DFT results

We ran RPBE//rev-vdW-DF2 on the RhCl2 adsorbate on Rh(211) (remark: the same calculation in rev-vdW-DF2 missed its lab check) and found that its formation energy (against Rh(s), HCl(g) and H2(g)) is -1.46 eV.
When the CCHCH(O)CCC adsorbate on Mo(110) is calculated with optB88-vdW//rev-vdW-DF2 (remark: the same calculation in rev-vdW-DF2 missed its lab check), the formation energy (against CH4(g), H2O(g) and H2(g)) is 5.57 eV.
When Ru(tmm)(CO) adsorbed on Ru(10-11) (tmm: trimethylenemethane) is calculated with RPBE//rev-vdW-DF2 (remark: the same calculation in rev-vdW-DF2 missed its lab check), the formation energy (against Ru(s), CH4(g), H2O(g) and H2(g)) is 5.67 eV.
We ran RPBE//rev-vdW-DF2 on atomic Ir adsorbed on Ir(111) precovered with 7.8 CO per nm² (1.03 nm² cell) (remark: the same calculation in rev-vdW-DF2 missed its lab check on clean surfaces) and found that its formation energy (against Ir(s)) is 2.12 eV and its change in adsorption energy from the clean surface (positive if weaker) is 0.40 eV.
When interstitial hydrogen in low-density amorphous InGaZnO4 (4.75 g/cm³) (mean over 4 sites with 2 In around the hydroxyl's O, Fermi level at the conduction band minimum, against ½H2) is calculated with HSE06 (remark: a learned potential made the glass; not checked against measurements), the formation energy (charge +1) is -0.50 eV.